Computed values

| Compound | Space group | Method | Result |
|---|---|---|---|
| monoclinic La4Pd5Au2 | No. 10 | DFT-r2SCAN | absorptive part ε2 of the interband dielectric function averaged from 800 to 2500 nm 31 |
| triclinic CrZrO4 | No. 1 | r2SCAN+U | magnetic moment 0.33 Bohr magnetons per atom |
| rhombohedral Li4Y3PuTe8 | No. 166 | r2SCAN+rVV10 | effective mass of electrons 6.10 m₀ |
| monoclinic Li5CuS3 | No. 15 | DFT-r2SCAN | EFG tensor eigenvalue Vzz for Cu -1.61 ×10²¹ V/m²; η of the EFG at Cu 0.94; magnitude of the Cu quadrupole coupling constant 8.54 MHz; max. NQR freq. (Cu) 4.86 MHz |
| Ba2PdPt3Zn4 | P-4m2 | DFT-r2SCAN | absorption cross section per unit volume of a small sphere in water from 400 to 700 nm 21 μm²/μm³; absorption cross section per unit volume of a small sphere in water from 700 to 1350 nm 5.4 μm²/μm³ |
| triclinic CsPdHCl6 | No. 2 | r2SCAN + spin-orbit coupling | spin-orbit-induced spin splitting in the valence band 0.00 meV; valence-band spin-splitting coefficient α 0.00 eV Å; conduction band spin-splitting energy 0.00 meV; CB spin-splitting coefficient α 0.00 eV Å |
| Al2Am6SiS14 | P3 | DFT-r2SCAN | ⟨V_Bader⟩(Al) 4.8 Å3; ⟨V_Bader⟩(Am) 20.0 Å3; ⟨V_Bader⟩(Si) 5.4 Å3; ⟨V_Bader⟩(S) 26.6 Å3 |
| Na3Bi2ScO6 | C2/m | r2SCAN shifted to the HSE06 gap + spin-orbit coupling | refractive index n for 589 nm light polarised normal to (001) 2.23; refractive index n along [010] at λ = 589 nm 2.47; refractive index along the a axis at 589 nm 2.47 |
| tetragonal Ta4GeSi | No. 124 | DFT-r2SCAN | ε2^inter(0.5 eV) 61; ε2^inter(0.75 eV) 40; ε2^inter(1 eV) 33; ε2^inter(1.25 eV) 24; ε2^inter(1.5 eV) 22; ε2^inter(2 eV) 21 |
| MgNH | P6/m | r2SCAN + spin-orbit coupling | r2SCAN gap with SOC 2.75 eV |
| tetragonal Cs3SbBr6 | No. 84 | r2SCAN+rVV10 | shear modulus G 8.1 GPa; tensile modulus 20.9 GPa; Poisson ratio 0.29; density 4.40 g/cm³; bulk modulus B 16.3 GPa; A^U 0.13 |
| Eu(ClO4)3 | P63/m | DFT-r2SCAN | n-type DOS effective mass 9.2 m₀; effective conduction band density of states (300 K) 7e+20 cm^-3; energy of the next same-spin conduction band above the lowest conduction band 0.00 eV; ΔE from CBM to opposite-spin CBM 4.16 eV; mh* 26 m₀; hole DOS mass mdh 12 m₀ |
| Sr2Mg3In | R-3m | DFT-r2SCAN | lightness (L*) 86; a* (CIELAB colour) 0.00; CIELAB b* (+ yellow, − blue) 14; CIE 1976 a,b chroma 14 |
| Sc(SH)S | Cmc21 | r2SCAN+rVV10 | average Sc Bader charge 1.89 e; average H Bader charge 0.04 e; average S Bader charge -0.96 e |
| C16H13N3S | P-1 | r2SCAN+rVV10 shifted to the HSE06 gap | 589 nm refractive index along an indicatrix axis inclined at 38° to b 1.65; index of refraction at 589 nm for light polarized 16° from the c-axis 2.08; refractive index at 589 nm in a direction 53° from the a axis 2.27 |
| orthorhombic Fe2Co2Pt3 | No. 65 | DFT-r2SCAN | DOS(EF) (with SOC) 0.49 per eV per atom; spin-orbit-corrected cohesive energy E_coh 5.05 eV atom⁻¹ |
| trigonal RbNi2Te3 | No. 164 | r2SCAN+rVV10 | EFG tensor eigenvalue Vzz for Rb -1.76 ×10²¹ V/m²; η of the EFG at Rb 0.00; magnitude of the Rb quadrupole coupling constant 5.69 MHz; max. NQR freq. (Rb) 2.85 MHz; EFG tensor eigenvalue Vzz for Te -11.8 ×10²¹ V/m²; η of the EFG at Te 0.55 |
| Lu | R-3m | DFT-r2SCAN | unscreened Drude plasma frequency ħω_p 3.01 eV; lowest of the three principal unscreened plasma energies 1.91 eV; lowest bulk plasmon energy 13.46 eV; localized surface plasmon resonance quality factor −ε1/ε2 at 633 nm 0.04; solar energy absorption of an opaque layer 46 %; luminous transmittance of a 10 nm thick film 27 % |
| rhombohedral Ag7Nb(SO4)6 | No. 148 | DFT-r2SCAN | effective mass of electrons 41.00 m₀ |
| monoclinic La4GeBiTe2 | No. 10 | r2SCAN+rVV10 | lightness (L*) 64; a* (CIELAB colour) -2; CIELAB b* (+ yellow, − blue) -1; CIE 1976 a,b chroma 2 |
| Zr6Co16Ge7 | Fm-3m | DFT-r2SCAN | shear modulus G 102 GPa; tensile modulus 256 GPa; Poisson ratio 0.26; density 8.56 g/cm³; bulk modulus B 175 GPa; A^U 0.01 |
| tetragonal MnPd4Au4 | No. 139 | DFT-r2SCAN | unscreened Drude plasma frequency ħω_p 6.37 eV; lowest bulk plasmon energy 22.64 eV; localized surface plasmon resonance quality factor −ε1/ε2 at 633 nm 0.30; solar energy absorption of an opaque layer 36 %; luminous transmittance of a 10 nm thick film 27 %; hyperbolic spectral bandwidth Δ(ħω) 0.00 eV |
| triclinic Nd2As4O9 | No. 2 | DFT-r2SCAN | elastic constant C24 -7.8 GPa; elastic constant C25 2.5 GPa; elastic constant C26 -1.7 GPa; elastic constant C34 -7.9 GPa; elastic constant C35 10.0 GPa; elastic constant C36 -1.7 GPa |
| monoclinic CoV(PO4)2 | No. 11 | r2SCAN+U | elastic constant C46 -4.3 GPa |
| rhombohedral Sc2GeTe | No. 160 | DFT-r2SCAN | formation energy from the elements -1.11 eV atom⁻¹ |
| orthorhombic Ti6NbCo5 | No. 71 | DFT-r2SCAN | formation energy from the elements -0.28 eV atom⁻¹ |
| monoclinic PtN2Se2 | No. 12 | r2SCAN+rVV10 | effective mass of electrons 0.64 m₀ |
| TiTaPd4 | P4/mmm | DFT-r2SCAN | ε2^inter(3 eV) 25; ε2^inter(5 eV) 9.9 |
| orthorhombic La5Ti5O17 | No. 58 | DFT-HSE06 | theoretical band gap in one spin channel 4.37 eV |
| tetragonal BaAg6As2 | No. 123 | DFT-r2SCAN | ε2^inter(3 eV) 11; ε2^inter(5 eV) 5.1 |
| orthorhombic CeIrGe | No. 62 | DFT-r2SCAN | d ln M/d ln V 3.95; bulk modulus B 116 GPa |
| monoclinic Na3LaSc2Te6 | No. 12 | r2SCAN+rVV10 | La 5d orbital occupancy per atom 1.9; La 4f orbital occupancy per atom 0.2; La 4f-band center vs. VBM (occupied states) -1.15 eV; Sc 3d orbital occupancy per atom 1.6; Te 5s orbital occupancy per atom 1.8; Te 5s-band center vs. VBM (occupied states) -10.30 eV |